compound & system & functional & remark & harmonic wavenumber [cm-1] \\
\hline
β-Si$_{3}$N$_{4}$(0001) surface terminated with 6.0 NH$_{2}$ and 6.0 NH per nm² & band of the antisymmetric Si-Cl stretch of Cl bonded to Si (one mode per cell) at the reacting site after the step N-H* + SiHCl3 → N-SiHCl2* + HCl, 1.5 nm² cell & r2SCAN+rVV10 & such values missed their lab check in r2SCAN+rVV10; the product may have lower forms; less sure, as it couples to atoms that were held & 547 \\